compound, space group, case, theory, remark, highest optical phonon frequency at Γ [cm^-1], observed
CdSrNa2Cl6, "Fm-3m, no. 225", -, DFT (PBEsol), without LO-TO splitting, 300, -
ZnSnSb2, I-42d, "+1.5% biaxial strain in the (110) plane, other dimensions held", SevenNet-0+D3(BJ) (machine-learned potential), without LO-TO splitting, 180, -
Ir3Sc2Ca, "P4/mmm, no. 123", -, DFT (r2SCAN), without LO-TO splitting, 320, -
IrSb3 (iridium triantimonide), "Im-3, no. 204", -, DFT (PBEsol), without LO-TO splitting, 214, -
ordered Ga0.625In0.375As, "P3m1, no. 156", -, MACE-MPA-0 (machine-learned potential), without LO-TO splitting, 241, -
PbSn3Se4, Cmmm, -, DFT (PBEsol), without LO-TO splitting, 147, -
Zn3BeSe2Te2, "Pmm2, no. 25", under 1.5 GPa, DFT (PBEsol), without LO-TO splitting, 488, -
cubic tin(IV) oxide, "Pa-3, no. 205", "+1% [111] uniaxial strain, lateral dimensions fixed", DFT (r2SCAN), without LO-TO splitting, 647, "unstrained SnO2 (rutile, P42/mnm): highest zone-centre phonon 777 cm⁻¹ (single crystal, B2g mode)"